Computed values

Ir3CrNa4S8 [R-3m, No. 166]; r2SCAN; Cr-projected spin moment magnitude from a calculation with spin-orbit coupling 2.80 μ_B
UNa3I2Br6 [C2/m, No. 12]; r2SCAN+U; U-projected spin moment magnitude from a calculation with spin-orbit coupling 1.21 μ_B; total spin moment M_spin with spin–orbit coupling (SOC) 0.95 μB per formula unit
PtCs2As [Amm2, No. 38]; r2SCAN+rVV10; Pt-projected spin moment magnitude from a calculation with spin-orbit coupling 0.20 μ_B
EuCrPoO6 [P-31c]; r2SCAN; Eu-projected spin moment magnitude from a calculation with spin-orbit coupling 6.08 μ_B; Cr-projected spin moment magnitude from a calculation with spin-orbit coupling 2.03 μ_B
NiAu5 [Cmmm]; r2SCAN; Ni-projected spin moment magnitude from a calculation with spin-orbit coupling 0.35 μ_B
MnHf3B7 [Cmcm, No. 63]; r2SCAN; Mn-projected spin moment magnitude from a calculation with spin-orbit coupling 1.67 μ_B; total spin moment M_spin with spin–orbit coupling (SOC) 1.63 μB per formula unit
CaScSn [Pnma]; r2SCAN; Sc-projected spin moment magnitude from a calculation with spin-orbit coupling 0.52 μ_B; total spin moment M_spin with spin–orbit coupling (SOC) 1.00 μB per formula unit
MnNa4SbO6 [P1, No. 1]; r2SCAN+U; Mn-projected spin moment magnitude from a calculation with spin-orbit coupling 3.42 μ_B; total spin moment M_spin with spin–orbit coupling (SOC) 4.00 μB per formula unit
Ba2BiFeO5 [Cmc21]; r2SCAN+U; Fe-projected spin moment magnitude from a calculation with spin-orbit coupling 3.67 μ_B
AlAuMn4C2 [P-6m2, No. 187]; r2SCAN; C-projected spin moment magnitude from a calculation with spin-orbit coupling 0.29 μ_B
TiCdYbSbO7 [Imma, No. 74]; r2SCAN; Yb-projected spin moment magnitude from a calculation with spin-orbit coupling 0.83 μ_B; total spin moment M_spin with spin–orbit coupling (SOC) 0.92 μB per formula unit
Cs3CmSb2O6 [P-3m1, No. 164]; r2SCAN; size of the spin moment μS per curium atom with spin-orbit interaction included 6.25 μ_B
PaLiBr5 [C2/c, No. 15]; r2SCAN+rVV10; Pa-projected spin moment magnitude from a calculation with spin-orbit coupling 0.89 μ_B
Re2SCl12 [P21/m, No. 11]; r2SCAN+rVV10; Re-projected spin moment magnitude from a calculation with spin-orbit coupling 1.30 μ_B
U2BaCs2O7 [I4/mmm, No. 139]; r2SCAN+U; U-projected spin moment magnitude from a calculation with spin-orbit coupling 0.80 μ_B
Pt2Ni7Co2 [C2/m, No. 12]; r2SCAN; Co-projected spin moment magnitude from a calculation with spin-orbit coupling 2.05 μ_B; Ni-projected spin moment magnitude from a calculation with spin-orbit coupling 0.82 μ_B; Pt-projected spin moment magnitude from a calculation with spin-orbit coupling 0.33 μ_B; total spin moment M_spin with spin–orbit coupling (SOC) 9.73 μB per formula unit
RuNpCu2O8 [Cmmm, No. 65]; r2SCAN; Cu-projected spin moment magnitude from a calculation with spin-orbit coupling 0.67 μ_B; Np-projected spin moment magnitude from a calculation with spin-orbit coupling 0.91 μ_B; Ru-projected spin moment magnitude from a calculation with spin-orbit coupling 0.32 μ_B
SnNpCl6 [R-3, No. 148]; r2SCAN+rVV10; Np-projected spin moment magnitude from a calculation with spin-orbit coupling 2.73 μ_B; total spin moment M_spin with spin–orbit coupling (SOC) 2.87 μB per formula unit
PaCaCs2S4 [P2/m, No. 10]; r2SCAN+rVV10; Pa-projected spin moment magnitude from a calculation with spin-orbit coupling 0.84 μ_B
Ba2AmS6 [P42/nmc]; r2SCAN+rVV10; Am-projected spin moment magnitude from a calculation with spin-orbit coupling 5.26 μ_B; total spin moment M_spin with spin–orbit coupling (SOC) 4.85 μB per formula unit
MnW3P6O24 [R3, No. 146]; r2SCAN+U; Mn-projected spin moment magnitude from a calculation with spin-orbit coupling 4.20 μ_B; total spin moment M_spin with spin–orbit coupling (SOC) 6.84 μB per formula unit
CuAgTl2Br5 [Cmc21, No. 36]; r2SCAN+U+rVV10; Cu-projected spin moment magnitude from a calculation with spin-orbit coupling 0.17 μ_B; total spin moment M_spin with spin–orbit coupling (SOC) 0.37 μB per formula unit
V2MnRaLi2O8 [P-3, No. 147]; r2SCAN+U; Mn-projected spin moment magnitude from a calculation with spin-orbit coupling 4.24 μ_B
Pu2AsI2 [P-3m1]; r2SCAN+rVV10; Pu-projected spin moment magnitude from a calculation with spin-orbit coupling 4.82 μ_B; total spin moment M_spin with spin–orbit coupling (SOC) 10.69 μB per formula unit